DFT results

Formula & Symmetry & Case & Functional & Remark & Result \\
\hline
Rh2Pd & I4/mmm & Ru substituting for Rh (RuRh), substitution level 1/18 & DFT (LDA) & doubtful: it includes the strain energy of another functional's geometry & ΔE_sub -0.01 eV \\
(110) Ni4Si surface & I4/m & 3.8 Å thick layer & mBEEF & - & calculated E_g 0.00 eV \\
YScPd2 & Fm-3m & - & SevenNet-l3i5 (machine-learned potential) & - & lowest zone-center optical phonon frequency (negative if imaginary) 12.62 cm-1 \\
Ba3Ti2MnO9 & P-3m1 & neutral Ti antisite on the Ba site (TiBa) (site 1 of 2), 45-atom host supercell & r2SCAN+rVV10 & doubtful: the moment doesn't fit the electron count, so bands are partly filled on this k-mesh & M_tot per cell 10.78 Bohr magnetons; largest on-site spin moment 2.612 Bohr magnetons \\